Calculated properties

Calculations on a W vacancy (V_W) close to the interface between amorphous Al₂O₃ and the underlying monolayer WSe₂ (3.2 Å into the 2D WSe₂ monolayer from interface 2, 6 Se nearest neighbours) with HISS (remark: one site in one model; includes a wider rearrangement of the stack; the carrier is trapped on other atoms nearby; not converged with the cell's size; a broken-symmetry spin state; the same calculation in HSE06 missed its lab check) yield a thermodynamic charge transition level ε(-1/-3) relative to the valence band maximum of monolayer WSe₂ of 1.02 eV.